DFT results

Formula, Space group, Case, Method, Remark, E_form [eV atom⁻¹]
W₃Mo₂S₆Se₄, Cm, "two-dimensional (2D) nanosheet, layer count 1", PET-OMat-S+D3(BJ) (machine-learned potential), -, -0.7
CaCo2SiP, I4mm, -, GGA-PBEsol, -, -0.8
Cs2KI3, P-3m1, -, DFT-LDA, -, -2.0
MoRu₅Co, P3m1, -, r²SCAN, doubtful, 0.1
CuSn3O4, I4mm, -, MACE-MPA-0 (machine-learned potential), doubtful: it includes the strain energy of another functional's geometry, -1.2
IrCo₃Te₈, C2/m, "two-dimensional (2D) nanosheet, layer count 1", r²SCAN, doubtful: it includes the strain energy of another functional's geometry, -0.1
YRhGe, Pnma, -, HSE, doubtful: it includes the strain energy of another functional's geometry, -1.2
ScGa11Ge6O30, P1, -, GGA-PBEsol, doubtful: the cell isn't fully relaxed, -1.9
Th₂NSbO, I4̄m2, -, MACE-MPA-0 (machine-learned potential), -, -2.3
SnNi₂S₃, P3̄m1, -, GGA-PBEsol, -, -0.4
AgCuIn2S4, I-42m, -, GGA-PBEsol, -, -0.5
AuHg₂InS₄, Pmn2₁, -, HSE, -, -0.3
Rh₅Zn₄Si, P4/mmm, -, optB86b-vdW, doubtful: it includes the strain energy of another functional's geometry, -0.5
MgCd₄Se₂Te₃, R3m, -, r²SCAN, -, -0.7
YScN2, R-3m, -, PET-MAD-S 1.6+D3(BJ) (machine-learned potential), -, -2.1
Zr2V3Pt, P63/mmc, -, HSE, doubtful: it includes the strain energy of another functional's geometry, -0.5